When RbLiTa2O6 (space group Pmm2) (on the lattice of KLiTa2O6) is calculated with PBE, the mean nearest-neighbour distance is 2.033 Å and the mean distance between the rubidium site and the 12 closest atoms is 2.872 Å.